DFT results

* OH-covered β-Ga₂O₃(010) (terminal hydroxyl density 5.8 nm⁻², bridging hydroxyl density 5.8 nm⁻²), reacted HfCp(NMe2)3 (turned into C11H25HfN3 (with H2 from the slab, on O)), coverage 0.73 per nm²: r2SCAN on r2SCAN+rVV10 geometries (remark: other products may be lower) ΔE_vac (adsorbate-covered minus adsorbate-free surface) -0.98 eV
* Ta₄N₅ (I4/m), migration of the Mo interstitial: r²SCAN Bader charge on Mo in the most stable configuration 1.21 e, magnetic moment of Mo in the lowest-energy state 0.64 Bohr magnetons, ΔV_rel (ground state) 6.0 Å^3, nearest molybdenum-nitrogen separation in the lowest-energy state 2.21 Å
* hydroxylated bixbyite Y₂O₃(111) surface with a bridging OH density of 3.1 nm⁻², reaction OH* + CF3COOH → O2CCF3* + H2O (surface group's replacement), 1.94 nm² cell: HSE06-D3(BJ)//r2SCAN+rVV10 (remark: not checked against measurements) reaction energy from separated reactants to separated products -1.23 eV
* Sr₄Zr₃O₁₀ member of the Ruddlesden-Popper homologous series, (001) film at +2% biaxial strain, space group P21/c: HSE06 on r2SCAN+rVV10 geometries (remark: not checked against measurements; the Ruddlesden-Popper cell can't hold tilts that may lower it) calculated energy band gap 5.1 eV
* AlN (P6₃mc), ordered alloy with tin at a site fraction x = 1/8 on the aluminum sublattice, wurtzite structure, neutral Al7SnN8 cell of symmetry Cm: r²SCAN average lattice parameter a referred to the host unit cell 3.164 Å, mean b lattice parameter, host cell 3.148 Å, average c-axis length normalized to the host unit cell 5.146 Å, average angle β of the host's unit cell 89.30 °, mean host-cell angle γ 119.82 °, μ(Sn) 0.15 Bohr magnetons
* heavily doped AlAs (F-43m) with 1.56% substitution of As by C ([C] = 3.4×10²⁰ cm⁻³), periodic array of neutral dopants, at the undoped r2SCAN lattice, no spin-orbit coupling: TASK on r2SCAN geometries (remark: not checked against measurements) band velocity at E_F normalised to the undoped value after correction for band folding by the dopant array 0.98, unfolded spectral weight at the Fermi wave vector k_F 97 %, relative C weight in the band's Fermi-surface states 0.9 %, contribution of the replaced host atom to the band at the Fermi surface before doping 1.3 %
* amorphous In-Ga-Zn oxide (In:Ga:Zn = 4:1:1), O atom (bonded to 3 In and 1 Ga; 2.84 Å from the defect) at interstitial H (charge -1; as H on metal; nearest metals Zn at 1.8 Å, In at 1.8 Å, Zn at 3.2 Å, Ga at 3.4 Å and Ga at 3.7 Å): r²SCAN (remark: not checked against measurements; a learned potential made the glass; usually not the lowest form at this charge; includes a lasting rearrangement of the glass; without the cell's charged background, about 0.2 eV higher per unit of positive charge; with the core hole its sign may differ) O 1s binding energy shift without final-state effects, relative to the O average in the defect-free film -0.32 eV, initial-state ΔBE(O 1s) vs. the same atom without the defect 0.02 eV
* Ir (Fm-3m), free-standing 3.11 nm thick (111) film, 14 atomic layers, with 7.8 F atoms/nm² adsorbed in an ordered layer on the top face: RPBE on rescaled r2SCAN geometries density of states at the Fermi energy per conductor atom 1.09 states/(eV atom)
* bare Ru(0001) surface, band of the antisymmetric Mo-F stretch of F bonded to Mo and Ru (mixed with the Ru-F stretch of F bonded to Mo and Ru; skeletal bend at Mo bonded to five F and three Ru; the lower in wavenumber of 2 such; one mode per cell) at the reacting site after the step MoF6 → MoF5* + F*, 1.0 nm² cell: r2SCAN+rVV10 (remark: not checked against measurements; the product may have lower forms) per-cell infrared absorption intensity for light polarized normal to the surface 1.4 km/mol
* NH2NH adsorbed on Rh(211) precovered with 1.7 hfac per nm², 1.78 nm² cell, hfac: hexafluoroacetylacetonate: RPBE//rev-vdW-DF2 (remark: the same calculation in rev-vdW-DF2 missed its lab check on clean surfaces; the layer rearranges into a higher form than its reference, and a lower one may exist; the layer has a lower arrangement that the search missed; the search may have missed a lower arrangement of the layer) energy of formation from NH₃(g) and H₂(g) 1.62 eV
* monoclinic HfO₂ (1̄11) surface after fluorination (18.3 × 10¹⁴ F atoms/cm²), O atom (bonded to O) of intact adsorbed O3, coverage 0.76 per nm²: r2SCAN ΔSCF on r2SCAN+rVV10 geometries (remark: its lab check passed, but had no case like this; the surface is metastable, as it has a lower form; less sure, as electrons probably drifted into a level that the hole pulls down) BE(O 1s) relative to E_vac of the surface prior to adsorption (single-line experimental calibration) 540.33 eV, ΔE_B(O 1s) relative to the substrate line 2.50 eV, final-state (screening) contribution to the O 1s binding energy shift from the substrate line -0.36 eV
* shorted capacitor of wurtzite Al0.67Sc0.33N (0001) on Pt(111) and under Zr-ended ZrN(111), 8 cation planes thick, ordered alloy with zigzag chains of the rarer cation, fcc Pt and rock-salt ZrN strained to fit the film, abrupt single-domain model, polarized away from the top interface: LDA on r2SCAN+rVV10 geometries (remark: not checked against measurements) normal component of the electric field within the film (negative if directed against the polarisation) 6.4 MV/cm
* Ge(111) surface with each topmost Ge atom bonded to one H atom, etch step (*Ge)GeH3 + *Ge-H → *Ge + *Ge + GeH4(g) (GeH4 leaving, with a neighbour's H; once the site has reacted with 2 H2), 1.25 nm² cell: r2SCAN+rVV10 (remark: this method missed its lab check on barriers) E_act 1.25 eV
* indium gallium oxide (amorphous, 1 In per 2 Ga), Ga atom (bonded to 5 O; 3.36 Å from the defect) at an O vacancy (charge 0; the missing O was bonded to 1 In and 2 Ga; nearest metals Ga at 1.6 Å, In at 1.7 Å, Ga at 1.9 Å, Ga at 3.0 Å and Ga at 3.4 Å): LAK on r2SCAN geometries (remark: such values missed their lab check; a learned potential made the glass) ⁷¹Ga NMR quadrupolar coupling parameter C_Q 11.9 MHz
* gaseous NiCl2(NCMe), name: (acetonitrile)dichloronickel: B2GP-PLYP-D3(BJ)//ωB97X-D3(BJ) (remark: not checked against measurements; the ion may have a lower form) adiabatic electron affinity (optimised anion fragmented but still loosely held together) 2.91 eV
* 3C-SiC (F-43m), vacancy of C, net spin 0 μB at charge +2 and 1 μB at charge +1: HISS (remark: such values missed their lab check) Franck–Condon shift d_FC in charge state +2, from the geometry of charge state +1 0.70 eV, S (q = +2, from the q = +1 geometry) 15, effective harmonic phonon energy of the q = +2 potential energy curve in the +2/+1 configuration coordinate diagram 43 meV, Franck–Condon shift d_FC in charge state +1, from the geometry of charge state +2 0.53 eV, S (q = +1, from the q = +2 geometry) 12, effective harmonic phonon energy of the q = +1 potential energy curve in the +2/+1 configuration coordinate diagram 40 meV